Computed values

Crystal & Space group & Case & Theory & γ_avg [J m-2] & Mean direction-averaged surface stress (tensile positive) [N/m] \\
\hline
Ti₈CN₄ & R3̄m & (0001) face, C-terminated, with 4 Ti beneath and, on the other side, terminated by 4 Ti, with 4 N beneath & r²SCAN & 2.88 & 1.0 \\